First-principles data

Crystal	Space group	Case	experiment	Functional	Result
rhombohedral K3TaSeTe3	R3m	-	-	hybrid DFT (HSE06)	calculated smallest direct gap 2.065 eV; hole mass (harmonic mean over directions) 0.705 m_e
monoclinic SiSe2	P2_1/c	-	SiSe2 (Ibam): density = 3.65 g/cm³	hybrid DFT (HSE06)	lattice constant a 7.875 Å; lattice constant b 8.003 Å; lattice constant c 15.82 Å; density 3.797 g/cm³; mean distance to the nearest neighbour 2.283 Å; β of the conventional cell 101.8 °
tetragonal Sn5Si3	P-4m2	-	-	DFT (LDA)	calculated band gap 0.00 eV
hexagonal KHF2	P6_3/mmc	lattice parameters set to TlHF2 values	-	hybrid DFT (HSE06)	calculated smallest direct gap 8.138 eV; shear modulus (Hill average) 6.17 GPa; Young's modulus (Hill average) 14.95 GPa; elastic constant C11 15.96 GPa; elastic constant C12 3.37 GPa; elastic constant C13 3.01 GPa